optB88-vdW gives Ge1 Se1 (No. 194) ((10-10)-plane biaxial strain: +1.2%) a DOS within ~0.2 eV of E_F of 0.182 states/eV per atom and an average Fermi velocity of 4.168 10⁵ m/s.
PBEsol gives Ni1 Pt1 Si1 (No. 129) a V/N of 12.5 A^3/atom.
r2SCAN gives Ir7 Ni1 (No. 139) a bulk modulus of 355 GPa.
MACE-MPA-0 (machine-learned potential) gives CuPd2In2 (P-3m1) an enthalpy of formation of -0.33 eV atom⁻¹.
r2SCAN gives In2B3N5 (I-4m2) (at 4 GPa) an electron effective mass of 0.24 m0.
PBEsol gives CuMoFe2Pt4 (P4/mmm) (+1.5% biaxial strain in the (001) plane, other dimensions held) a magnetic moment of 0.86 μB/atom.
r2SCAN gives Ca1 Ni1 O2 (No. 123) (remark: doubtful: the average over energy may be far from the value at the Fermi level itself, and can even change the other way) a DOS within ~0.2 eV of E_F of 0.479 states/eV per atom.
DD-r2SCANH gives Be1 Mn1 O2 (No. 122) (remark: not the ground state) a maximum site-projected spin moment of 4.531 μB.